First-principles data

When the (100) surface of CaGe3 [I4/mmm] (7.6 Å film) is calculated with DFT-PBEsol, the density of states N(E) averaged over approximately E$_{F}$ ± 0.2 eV is 0.421 states/eV per atom.
We ran BEEF-vdW on the Ti$_{2}$NSb (11$\bar{2}$0) surface [P6$_{3}$/mmc, No. 194] (t$_{film}$ = 8.0 Å) and found that its density of states N(E) averaged over approximately E$_{F}$ ± 0.2 eV is 0.699 states/eV per atom.
We ran DFT-HSE06 on the (10-10) surface of Au5Ag [P-62m] (8.6 Å film) and found that its density of states N(E) averaged over approximately E$_{F}$ ± 0.2 eV is 0.212 states/eV per atom.
We ran DFT (LDA) on delafossite PdCoO2 [R-3m] and found that its density of states N(E) averaged over approximately E$_{F}$ ± 0.2 eV is 0.230 states/eV per atom and its mean magnitude of the group velocity on the Fermi surface is 3.846 10⁵ m/s.
We ran SCAN+rVV10 on a two-dimensional structure of TaHf$_{2}$S$_{4}$Se$_{2}$ [C2/m, No. 12] (thickness of 4 layers) and found that its density of states N(E) averaged over approximately E$_{F}$ ± 0.2 eV is 0.330 states/eV per atom.
When Al$_{5}$Ni$_{4}$Co [C2/m, No. 12] is calculated with DFT-PBEsol, the density of states N(E) averaged over approximately E$_{F}$ ± 0.2 eV is 0.486 states/eV per atom, the VRH shear modulus G is 84.50 GPa, the polycrystalline Young's modulus (Hill) is 218.7 GPa, the isotropic Poisson ratio (VRH) is 0.294, the longitudinal sound velocity v$_{l}$ (polycrystalline) is 6.880 km s⁻¹ and the polycrystalline transverse sound velocity is 3.718 km s⁻¹.
When the In$_{3}$CuCa$_{3}$Si$_{2}$ (10$\bar{1}$0) surface [P$\bar{6}$2m, No. 189] (t$_{film}$ = 12.5 Å) is calculated with DFT-r2SCAN, the density of states N(E) averaged over approximately E$_{F}$ ± 0.2 eV is 0.302 states/eV per atom.
When PtCo$_{2}$Mo [I$\bar{4}$m2, No. 119] is calculated with OFR2, the density of states N(E) averaged over approximately E$_{F}$ ± 0.2 eV is 0.820 states/eV per atom, the mean magnitude of the group velocity on the Fermi surface is 2.619 10⁵ m/s, the DOS spin polarization near E$_{F}$ is -9.95 % and the maximum atom-resolved spin moment is 1.410 μB.
When the Sc$_{2}$Sb (101) surface [P4/nmm, No. 129] (t$_{film}$ = 14.7 Å) is calculated with SOGGA, the density of states N(E) averaged over approximately E$_{F}$ ± 0.2 eV is 1.280 states/eV per atom.
When a (101) thin film of PtIr$_{2}$Ti$_{3}$ (film thickness ca. 11 Å, Miller indices {301} in the underlying tetragonal lattice, Rh substitution at the outermost Ir positions) is calculated with vdW-DF2, the density of states N(E) averaged over approximately E$_{F}$ ± 0.2 eV is 1.022 states/eV per atom.
When the Cu$_{2}$Hf (11$\bar{2}$0) surface [P6/mmm, No. 191] (t$_{film}$ = 12.7 Å) is calculated with HSE03, the density of states N(E) averaged over approximately E$_{F}$ ± 0.2 eV is 0.504 states/eV per atom.
We ran DFT-r2SCAN on the Pd$_{6}$Ba$_{2}$SiAs (11$\bar{2}$0) surface [R$\bar{3}$m, No. 166] (t$_{film}$ = 10.0 Å) and found that its density of states N(E) averaged over approximately E$_{F}$ ± 0.2 eV is 0.280 states/eV per atom.
When the GaCoRhFe (110) surface [F$\bar{4}$3m, No. 216] (t$_{film}$ = 8.2 Å) is calculated with DFT-HSE06, the density of states N(E) averaged over approximately E$_{F}$ ± 0.2 eV is 0.294 states/eV per atom, the DOS spin polarization near E$_{F}$ is 9.21 % and the maximum atom-resolved spin moment is 3.496 μB.
When the Sn$_{2}$Ta (100) surface [Fddd, No. 70] (t$_{film}$ = 4.2 Å) is calculated with DFT-PBEsol, the density of states N(E) averaged over approximately E$_{F}$ ± 0.2 eV is 1.002 states/eV per atom.
When the AuCaBa$_{2}$ (11$\bar{2}$0) surface [R3m, No. 160] (t$_{film}$ = 6.7 Å) is calculated with SOGGA, the density of states N(E) averaged over approximately E$_{F}$ ± 0.2 eV is 1.302 states/eV per atom.
We ran r2SCAN+SOC on the Ta$_{2}$Hf$_{2}$C$_{3}$ (001) surface [C2/m, No. 12] (t$_{film}$ = 10.6 Å) and found that its density of states N(E) averaged over approximately E$_{F}$ ± 0.2 eV is 0.412 states/eV per atom.
We ran DFT-r2SCAN on the Sn$_{6}$Ru$_{4}$Sc (001) surface [I$\bar{4}$2m, No. 121] (t$_{film}$ = 9.8 Å) and found that its density of states N(E) averaged over approximately E$_{F}$ ± 0.2 eV is 0.633 states/eV per atom.
When Al$_{2}$Ba$_{3}$GeSi [Imm2, No. 44] is calculated with DFT-PBEsol, the density of states N(E) averaged over approximately E$_{F}$ ± 0.2 eV is 0.552 states/eV per atom, the VRH shear modulus G is 21.30 GPa, the polycrystalline Young's modulus (Hill) is 53.32 GPa, the isotropic Poisson ratio (VRH) is 0.252, the longitudinal sound velocity v$_{l}$ (polycrystalline) is 3.815 km s⁻¹ and the polycrystalline transverse sound velocity is 2.198 km s⁻¹.
When a (100) thin film of Rh$_{8}$V (approx. thickness: 8 Å, orientation: {110} (parent cubic basis), substitution: Ni for outermost Rh) is calculated with DFT-r2SCAN (remark: doubtful), the density of states N(E) averaged over approximately E$_{F}$ ± 0.2 eV is 1.021 states/eV per atom, the DOS spin polarization near E$_{F}$ is -27.37 % and the maximum atom-resolved spin moment is 1.098 μB.
We ran rev-vdW-DF2 on the (100) surface of BaAl2Sn2 [P4/nmm] (10.1 Å film) and found that its density of states N(E) averaged over approximately E$_{F}$ ± 0.2 eV is 0.388 states/eV per atom.
When the Au$_{2}$Zr (110) surface [I4/mmm, No. 139] (t$_{film}$ = 12.5 Å) is calculated with optB86b-vdW, the density of states N(E) averaged over approximately E$_{F}$ ± 0.2 eV is 0.538 states/eV per atom.
We ran DFT-HSE06 on the AlZnCuPd (110) surface [P4mm, No. 99] (t$_{film}$ = 10.7 Å) and found that its density of states N(E) averaged over approximately E$_{F}$ ± 0.2 eV is 0.279 states/eV per atom.
When a two-dimensional structure of niobium disulfide (NbS$_{2}$) [P$\bar{6}$m2, No. 187] (1-layer) is calculated with DFT (LDA), the density of states N(E) averaged over approximately E$_{F}$ ± 0.2 eV is 0.864 states/eV per atom.
When the (010) surface of Sc2NiAs [Amm2] (7.3 Å film) is calculated with DFT (LDA), the density of states N(E) averaged over approximately E$_{F}$ ± 0.2 eV is 0.836 states/eV per atom.
When the Al$_{3}$ZnCa$_{3}$Ge$_{2}$ (10$\bar{1}$0) surface [P$\bar{6}$2m, No. 189] (t$_{film}$ = 12.1 Å) is calculated with optB88-vdW, the density of states N(E) averaged over approximately E$_{F}$ ± 0.2 eV is 0.330 states/eV per atom.
When a (10$\bar{1}$0) thin film of Al$_{3}$Pd$_{2}$RhHf$_{3}$ (roughly 12 angstroms thick, using the ordered phase's crystallographic axes, outermost palladium atoms replaced by lithium) is calculated with HISS, the density of states N(E) averaged over approximately E$_{F}$ ± 0.2 eV is 0.568 states/eV per atom.
We ran vdW-DF-cx on the Mg$_{4}$Sr (100) surface [I4/m, No. 87] (t$_{film}$ = 10.8 Å) (remark: doubtful: the cells may differ in a second way, such as a distortion that only some of them made, so their differences needn't come from the stated change) and found that its density of states N(E) averaged over approximately E$_{F}$ ± 0.2 eV is 0.619 states/eV per atom.
When the PoSe$_{3}$ (001) surface [Im$\bar{3}$m, No. 229] (t$_{film}$ = 8.8 Å) is calculated with SCAN+rVV10, the density of states N(E) averaged over approximately E$_{F}$ ± 0.2 eV is 0.661 states/eV per atom.
We ran r2SCAN+SOC on Ru$_{3}$TaGe$_{2}$ [P4/mmm, No. 123] and found that its density of states N(E) averaged over approximately E$_{F}$ ± 0.2 eV is 0.533 states/eV per atom.
When a (100) thin film of Zn$_{3}$Pt (~8 Å thick, outermost Pt replaced by Pd) is calculated with TM (remark: doubtful), the density of states N(E) averaged over approximately E$_{F}$ ± 0.2 eV is 0.285 states/eV per atom.
We ran HISS on ordered LaSe$_{0.8}$S$_{0.2}$ [I4/mmm, No. 139] and found that its density of states N(E) averaged over approximately E$_{F}$ ± 0.2 eV is 0.450 states/eV per atom.
When the (100) surface of MoNi5 [Cmmm] (7.1 Å film) is calculated with SCAN+rVV10, the density of states N(E) averaged over approximately E$_{F}$ ± 0.2 eV is 1.060 states/eV per atom.